First-principles data

Compound  Space group  Case  Functional  Remark  Result
Sc2InSe  R-3m, rhombohedral  +3% uniaxial strain along [11-20], other dimensions held  GGA-PBEsol  -  density of states within about 0.2 eV of the Fermi energy 0.568 states/eV per atom; average vF 3.733 10⁵ m/s; strain energy per atom 6.928 meV atom⁻¹; uniaxial stress (tension positive) 3.355 GPa
NiPdHg2  P4/mmm, tetragonal  -  r²SCAN  -  density of states within about 0.2 eV of the Fermi energy 0.375 states/eV per atom
Hf7Si  I4/mmm, tetragonal  -  LAK  -  density of states within about 0.2 eV of the Fermi energy 0.813 states/eV per atom
V2Mn3Al  P4/mmm, tetragonal  -  r²SCAN  doubtful  density of states within about 0.2 eV of the Fermi energy 0.440 states/eV per atom; spin polarization ratio near the Fermi energy 24.34 %; largest atomic spin magnetic moment 3.202 μB